{"formula": "YCu", "sg": "Pm-3m", "xc": "r2SCAN", "volume per atom [A^3/atom]": 20.8}
{"formula": "ZrTiV2Si8", "sg": "C222", "xc": "PET-OMAD-S (machine-learned potential)", "volume per atom [A^3/atom]": 13.8}
{"formula": "Nb6BC3", "sg": "Amm2", "xc": "r2SCAN", "volume per atom [A^3/atom]": 12.2}
{"formula": "ordered Sn0.25Si0.75", "sg": "Cm", "xc": "LDA", "volume per atom [A^3/atom]": 22.6}
{"formula": "NaBiSe2", "sg": "Fd-3m", "xc": "MACE-MPA-0 (machine-learned potential)", "volume per atom [A^3/atom]": 27.5}
{"formula": "PtPdNi2", "sg": "Pmmm", "xc": "PBE", "volume per atom [A^3/atom]": 13.3}
{"formula": "Cd4Te3S", "sg": "P-43m", "xc": "LDA", "volume per atom [A^3/atom]": 30.7}
{"formula": "CuAu-ordered Ga2AsP", "sg": "P-4m2", "xc": "PBE", "volume per atom [A^3/atom]": 22.2}
{"formula": "Sn3Ge2C3", "sg": "Cmm2", "xc": "LDA", "volume per atom [A^3/atom]": 17.7}
{"formula": "Cs2MnHgF6", "sg": "Fm-3m", "xc": "PBEsol", "volume per atom [A^3/atom]": 20.3}
{"formula": "GeCSi6", "sg": "Pm", "xc": "PET-OMat-S (machine-learned potential)", "volume per atom [A^3/atom]": 17.9}
{"formula": "TaSSe", "sg": "P6_3mc", "xc": "vdW-DF-C09", "volume per atom [A^3/atom]": 19.9}